formula & symmetry & functional & mean on site force constant (Cd) [N/m] & mean on site force constant (Zn) [N/m] & mean on site force constant (Sn) [N/m] & mean on site force constant (As) [N/m] \\
\hline
CdZnSn2As4 & I-4 & r2SCAN+rVV10 & 97 & 94 & 165 & 150 \\